Computed values

Within r2SCAN+U+rVV10, Bi2FePdO6 [P21/c] is found to have an energy of formation of -1.22 eV per atom. FeCo3 [Fm-3m] was studied in r²SCAN, where its energy of formation equals -0.08 eV per atom. KCu2Cl4F [P-1] was studied in r2SCAN+rVV10, where its theoretical band gap equals 1.12 eV. Cu₃KO₄ [C2/m, #12] was studied in r²SCAN, where its density equals 3.82 g/cm³, its energy above competing phases equals 131 meV/atom and its cohesive energy equals 3.82 eV/atom. Within r²SCAN, AlLaO₅Zr [P2₁/c, #14] is found to have a theoretical band gap of 5.10 eV. Within r2SCAN+rVV10, As₄Br₂O₁₂Sr₃ [P3̄, #147] is found to have a density of 4.50 g/cm³, an energy above competing phases of 21 meV/atom and a cohesive energy of 4.67 eV/atom. Within r2SCAN+rVV10, BrSb [P2₁/m, #11] is found to have a net moment of 0.00 μB per atom. Mg3MnFe4Mo4O16 [C2/m] was studied in r2SCAN+U, where its net moment equals 0.00 μB per atom. Within AFQMC on cohesion (against r2SCAN), CdTe₂Zn [P4̄m2, #115] is found to have a correction by AFQMC to the cohesive energy of 0.02 eV per atom. Within a learned potential, on a structure that the potential relaxed and DFT didn't, BeH₄Li₄Rh [P4mm, #99] is found to have a volume by a learned potential, on a structure that it relaxed and DFT didn't of 8.35 Å³ per atom, a formation energy by a learned potential, on a structure that it relaxed and DFT didn't of -0.459 eV per atom and an energy above rivals by a learned potential, on a structure that it relaxed and DFT didn't of 46 meV per atom. Within r2SCAN+DMFT at 600 K with a fixed double counting, FeNbTe₂ [Pmna, #53] (double counting: fixed, bands: r2scan, kelvin: 600) is found to have a magnetic ions' share of the states at the poorer edge of the gap by DMFT, taken as 0 if there is no gap or a wide band sets it of 0.00 %. Within r2SCAN+U, CdNiO₂ [R3̄m, #166] is found to have a shear modulus of 71 GPa and a Young's modulus of 188 GPa. Within r2SCAN+rVV10, Au₂RuTe₃ [P1, #1] is found to have an energy of formation of -0.18 eV per atom. Within r²SCAN, GeMn₃Sc₂ [Ama2, #40] is found to have a volume of 16.8 Å³ per atom. LaN₄Ta₅ [P2/m, #10] was studied in r²SCAN, where its density equals 13.33 g/cm³, its energy above competing phases equals 66 meV/atom, its cohesive energy equals 7.45 eV/atom and its states at Fermi level equals 0.34 per eV per atom. Co2As2O7 [P1] was studied in r2SCAN+U, where its net moment equals 0.00 μB per atom.